First-principles data

TiCu6Zn5 intermetallic (Cmmm) was studied in r²SCAN, where its free-carrier plasma energy without interband screening equals 4.47 eV, its minimum principal-axis bare plasma energy ħω_p,min equals 3.46 eV, its lowest plasmon frequency equals 13.66 eV, its plasmonic FOM (−Re ε/Im ε) at 633 nm equals 0.27, its solar energy absorption of an opaque layer equals 34 % and its visible light transmittance of a 10 nm film equals 15 %.